| compound | symmetry | functional | remark | result |
|---|---|---|---|---|
| Ta2In3 | P4/m | MACE-MPA-0 (machine-learned potential) | - | isotropic shear modulus μ (Hill approximation) 35.07 GPa; modulus of elasticity (Hill average) 96.21 GPa; elastic stiffness constant C11 169.0 GPa; elastic stiffness constant C12 106.3 GPa; elastic stiffness constant C13 104.1 GPa; elastic stiffness constant C33 159.2 GPa |
| Fe2NiB2 | P4/mbm | DFT (PBEsol) | - | isotropic shear modulus μ (Hill approximation) 127.7 GPa; modulus of elasticity (Hill average) 328.2 GPa; elastic stiffness constant C11 372.2 GPa; elastic stiffness constant C12 169.3 GPa; elastic stiffness constant C13 215.1 GPa; elastic stiffness constant C33 345.1 GPa |
| Mn6GaGe | P4/mmm | DFT (PBEsol) | not the ground state | isotropic shear modulus μ (Hill approximation) 62.22 GPa; modulus of elasticity (Hill average) 169.8 GPa; elastic stiffness constant C11 260.9 GPa; elastic stiffness constant C12 163.9 GPa; elastic stiffness constant C13 201.7 GPa; elastic stiffness constant C33 219.9 GPa |
| V5W3Pd4 | Imm2 | DFT (PBEsol) | - | isotropic shear modulus μ (Hill approximation) 69.98 GPa; modulus of elasticity (Hill average) 190.7 GPa; energy per atom referenced to the I4mm-ordered phase with 50% unlike pairs -75.53 meV per atom; VRH Poisson's ratio 0.362; longitudinal wave velocity of the polycrystalline aggregate 5.208 km s⁻¹; polycrystalline shear wave velocity 2.419 km s⁻¹ |
| Co2Al2Si | P-3m1 | MACE-MPA-0 (machine-learned potential) | - | isotropic shear modulus μ (Hill approximation) 95.44 GPa; modulus of elasticity (Hill average) 243.9 GPa; elastic stiffness constant C11 301.7 GPa; elastic stiffness constant C12 137.9 GPa; elastic stiffness constant C13 108.5 GPa; elastic stiffness constant C33 332.4 GPa |
| GaAl4N5 | Imm2 | DFT (r2SCAN) | - | isotropic shear modulus μ (Hill approximation) 129.1 GPa; modulus of elasticity (Hill average) 321.4 GPa; VRH Poisson's ratio 0.244; Vickers hardness H_V from an empirical formula 19.50 GPa; longitudinal wave velocity of the polycrystalline aggregate 9.921 km s⁻¹ |
| CoAu4Cu3 | P3m1 | EAM (force field) | - | isotropic shear modulus μ (Hill approximation) 33.37 GPa; modulus of elasticity (Hill average) 93.22 GPa; elastic stiffness constant C11 202.1 GPa; elastic stiffness constant C12 145.5 GPa; elastic stiffness constant C13 113.3 GPa; elastic stiffness constant C33 207.9 GPa |
| Pt4NiCu5 | P4/mmm | EAM (force field) | doubtful: it relaxed to a cell whose proportions differ from the given one's by over 8% | isotropic shear modulus μ (Hill approximation) 51.37 GPa; modulus of elasticity (Hill average) 140.4 GPa; elastic stiffness constant C11 260.4 GPa; elastic stiffness constant C12 113.8 GPa; elastic stiffness constant C13 157.3 GPa; elastic stiffness constant C33 207.4 GPa |
| Sr2In2Se5 | Ima2 | SevenNet-0 (machine-learned potential) | - | isotropic shear modulus μ (Hill approximation) 11.99 GPa; modulus of elasticity (Hill average) 32.32 GPa; VRH Poisson's ratio 0.348; longitudinal wave velocity of the polycrystalline aggregate 3.275 km s⁻¹; polycrystalline shear wave velocity 1.580 km s⁻¹; Debye temperature (elastic) 168.8 K |
| CaIn2Bi2 | P6_3/mmc | MACE-MPA-0 (machine-learned potential) | - | isotropic shear modulus μ (Hill approximation) 13.58 GPa; modulus of elasticity (Hill average) 35.46 GPa; elastic stiffness constant C11 47.20 GPa; elastic stiffness constant C12 21.27 GPa; elastic stiffness constant C13 22.64 GPa; elastic stiffness constant C33 46.19 GPa |
| Rb2YBiS4 | P2/m | DFT (PBEsol) | - | isotropic shear modulus μ (Hill approximation) 26.06 GPa; modulus of elasticity (Hill average) 65.36 GPa; VRH Poisson's ratio 0.254; longitudinal wave velocity of the polycrystalline aggregate 4.168 km s⁻¹; polycrystalline shear wave velocity 2.394 km s⁻¹ |
| Y4Ge2SeS | R3m | SevenNet-0 (machine-learned potential) | - | isotropic shear modulus μ (Hill approximation) 23.02 GPa; modulus of elasticity (Hill average) 62.12 GPa; elastic stiffness constant C11 86.70 GPa; elastic stiffness constant C12 44.94 GPa; elastic stiffness constant C13 65.37 GPa; elastic stiffness constant C33 118.1 GPa |